DFT results

| compound | space group | case | theory | remark | result |
|---|---|---|---|---|---|
| a-InGaZnO$_4$ | - | Ga atom (bonded to 4 O; 3.55 Å from the defect) at an O vacancy (charge 0; the missing O was bonded to 3 In and 1 Zn; nearest metals In at 1.7 Å, Zn at 1.7 Å, In at 2.3 Å, In at 2.6 Å and Ga at 3.6 Å) | r²SCAN | not checked against measurements; a learned potential made the glass; with the core hole its sign may differ | initial-state Ga 1s binding-energy shift (relative to its element's mean in the defect-free film) -0.32 eV; initial-state Ga 1s binding-energy shift (relative to the same atom without the defect) 0.10 eV |
| orthorhombic LuNiGe | Pnma | after r2SCAN structural relaxation, unit cell with b < a < c | GGA-PBEsol | - | product ρλ of resistivity and mean free path (constant mean free path, along a) 18.5 ×10⁻¹⁶ Ω m²; product ρλ of resistivity and mean free path (constant mean free path, along b) 10.8 ×10⁻¹⁶ Ω m²; product ρλ of resistivity and mean free path (constant mean free path, along c) 24.2 ×10⁻¹⁶ Ω m²; product ρλ of resistivity and mean free path (constant mean free path, from the conductivity's mean over directions) 15.9 ×10⁻¹⁶ Ω m² |
| amorphous silicon oxycarbide with 9% C and no H (modelled as Si42C10O64) | - | reaction Si-O + H2O → Si-OH + H-O of one molecule with one Si-O bond, at one 1.63 Å bond picked as typical, with the attacked Si bonded to 4 O, and the leaving O to 2 Si at an angle of 134° to the bond | r2SCAN on r2SCAN+rVV10 geometries | the same calculation in r2SCAN+rVV10 missed its lab check on reaction energies; the glass is a bond-switching model; the attacked bond doesn't fully break | reaction energy (from the free gas and the empty glass, negative if favourable) 0.78 eV |
| wurtzite ZnO | P63mc | Se on O's site, neutral, 1e20 defects/cm³ | PBEsol (partly with r2SCAN force constants) + T-matrix and Boltzmann transport | the same calculation in r2SCAN missed its lab check | mean phonon-defect scattering rate from the force-constant change alone (1.5 THz) 2.9 ns⁻¹; mean phonon-defect scattering rate from the force-constant change alone (2 THz) 22 ns⁻¹; mean phonon-defect scattering rate from the force-constant change alone (3 THz) 42 ns⁻¹; mean phonon-defect scattering rate from the force-constant change alone (4 THz) 37 ns⁻¹ |